First-principles data

Sc2Ni2Zn in Immm, no. 71, (010)-oriented surface, 5.1 Å film by GGA-PBEsol -> surface energy γ 1.9 J m-2
W2Rh3Zn in P4/mmm, no. 123, (110)-oriented surface, 7.8 Å film by HSEsol (remark: doubtful: it includes the strain energy of another functional's geometry) -> surface energy γ 3.1 J m-2
HfGaAl in P4/nmm, no. 129, (001)-oriented surface, 14.0 Å film by MACE-MPA-0 (machine-learned potential) -> surface energy γ 1.5 J m-2
KNa4I5 in Immm, (100) surface, 9.2 Å film by HSE12 (remark: doubtful: it includes the strain energy of another functional's geometry) -> surface energy γ 0.2 J m-2
HfTa2Ge2 in P4/mbm, (100) surface, 3.5 Å film by PET-MAD-S 1.6 (machine-learned potential) -> surface energy γ 2.4 J m-2
BaSn2O3 in C2/c, no. 15, (110)-oriented surface, 15.0 Å film by HSE06 -> surface energy γ 0.4 J m-2
Zn2SnSiAs4 in I-42m, (100) surface, 5.7 Å film by GGA-PBEsol -> surface energy γ 0.7 J m-2
BiVO4 in Pbcn, (010) surface, 5.9 Å film by r²SCAN -> surface energy γ 0.3 J m-2
RhCu4Al5 in P4/m, no. 83, (110)-oriented surface, 18.6 Å film by r²SCAN -> surface energy γ 1.7 J m-2
Hf5Mn4Ga in P4/mmm, no. 123, (110)-oriented surface, 4.5 Å film by r²SCAN -> surface energy γ 1.7 J m-2
Heusler VRu2Ga, (110)-oriented surface, 6.3 Å film by GGA-PBEsol -> surface energy γ 2.7 J m-2
manganese(II) diarsenate in C2/m, no. 12, (110)-oriented surface, 10.4 Å film by BLYP+U (remark: not the ground state; doubtful: it includes the strain energy of another functional's geometry) -> surface energy γ 0.2 J m-2
YPdBC in P4/nmm, no. 129, (100)-oriented surface, 11.1 Å film by PET-MAD-S 1.6 (machine-learned potential) -> surface energy γ 1.8 J m-2
Co3Zn in R-3m, (10-10) surface, 6.5 Å film by r²SCAN -> surface energy γ 2.1 J m-2
Ir4Zn5 in I4/mmm, no. 139, (110)-oriented surface, 16.9 Å film by r²SCAN -> surface energy γ 2.4 J m-2
ZnSiSb2 in I-42d, (110) surface, 10.7 Å film by GGA-PBEsol -> surface energy γ 0.6 J m-2
Ag2HgSiSeTe3 in Cm, no. 8, (010)-oriented surface, 13.1 Å film by PET-OMat-S (machine-learned potential) -> surface energy γ 0.2 J m-2
Pd6Ge2S in P-62m, no. 189, (10-10)-oriented surface, 17.9 Å film by GGA-PBEsol -> surface energy γ 1.5 J m-2
MgY4Zn2Al in R-3m, no. 166, (10-10)-oriented surface, 4.4 Å film by HSE06 (remark: doubtful: it includes the strain energy of another functional's geometry) -> surface energy γ 1.2 J m-2
LiInSi2O6 in C2/c, no. 15, (001)-oriented surface, 10.1 Å film by vdW-DF (remark: doubtful: it includes the strain energy of another functional's geometry) -> surface energy γ 1.4 J m-2
LaAuIn in Pnma, (001) surface, 12.3 Å film by GGA-PBEsol -> surface energy γ 1.1 J m-2
Ba2Ca3Ag2 in C2/m, no. 12, (110)-oriented surface, 12.6 Å film by rev-vdW-DF2 (remark: doubtful: it includes the strain energy of another functional's geometry) -> surface energy γ 0.6 J m-2
Mn2Fe in C2/m, no. 12, (100)-oriented surface, 4.3 Å film by GGA-PBEsol -> surface energy γ 3.8 J m-2
Co2AgAl in P-6m2, (11-20) surface, 5.3 Å film by HSE06 (remark: doubtful: it includes the strain energy of another functional's geometry) -> surface energy γ 1.4 J m-2